At the revPBE level, ordered FeSe0.5Te0.5 [P4/nmm] shows a mean density of states in a window of roughly ±0.2 eV centred on EF of 0.727 states/eV per atom, a spin polarisation near the Fermi level of 22.26 % and a largest atomic spin magnetic moment of 2.053 Bohr magnetons.